Calculated properties

crystal & theory & segregation energy E$_{seg}$ from the bulk [eV] & shift in the Schottky barrier for electrons [eV] \\
\hline
arsenic dopant replacing germanium at site 2 of atomic plane 2 (coordinated by 4 Ge) at the interface between germanium and amorphous Ti$_{0.50}$Ge$_{0.50}$, sample 1 & r2SCAN (VASP, unrelaxed, k points: 4) & -0.51 & -0.260 \\